bare TiN(100) versus amorphous SiO2 with 4.1 OH per nm², initial uptake of (cyclopentadienyl)indium with no inhibitor, p_precursor = 10 Pa by transition-state theory on optB88-vdW//r2SCAN+rVV10 (no better than guessing on published processes) (remark: r2SCAN+rVV10 missed its lab check on sticking probabilities; first steps on ideal surfaces, not a film's selectivity; one patch of a glass that a learned potential made; the limits are for a further step that takes 1 s or no time; the reference surface relaxed to a lower form; the slab has a lower form; this approach missed its lab check on selectivity; uptake on TiN(100) may be too low) -> lower limit of log10(uptake rate on TiN(100) / uptake rate on SiO2) at 150 °C -2.9, lower limit of log10(uptake rate on TiN(100) / uptake rate on SiO2) at 250 °C -4.9, lower limit of log10(uptake rate on TiN(100) / uptake rate on SiO2) at 350 °C -6.3, upper bound of the log10 uptake-rate ratio of TiN(100) to SiO2 at 150 °C 0.2, upper bound of the log10 uptake-rate ratio of TiN(100) to SiO2 at 250 °C 0.1, upper bound of the log10 uptake-rate ratio of TiN(100) to SiO2 at 350 °C 0.0